Q: What does r2SCAN meta-GGA give for an O atom (bonded to 1 In, 1 Ga and 1 Zn; 3.26 Å from the defect) at interstitial H (charge -1; as H on metal; nearest metals Zn at 1.7 Å, In at 1.8 Å, Ga at 3.0 Å, Zn at 3.0 Å and Ga at 3.5 Å) in melt-quenched amorphous InGaZnO4 (quench rate 270 K/ps) (remark: not checked against measurements; a learned potential made the glass; usually not the lowest form at this charge; without the cell's charged background, about 0.2 eV higher per unit of positive charge; with the core hole its sign may differ)?
A: The initial-state O 1s binding-energy shift (relative to its element's mean in the defect-free film) is -0.23 eV and the initial-state O 1s binding-energy shift (relative to the same atom without the defect) is 0.04 eV.